| crystal | system | method | closest approach of the molecule's Ti to any surface N atom [Å] | closest approach of the molecule's Cl to any surface Ti atom [Å] | relative lengthening of the molecule's most elongated Ti-Cl bond upon adsorption [%] | Q<sub>Bader</sub>(adsorbate) [e] |
|---|---|---|---|---|---|---|
| clean TiN(100) surface | TiCl4 adsorbed, 1.16 nm² periodic slab model | r2SCAN+rVV10 | 1.95 | 2.50 | 10 | -0.97 |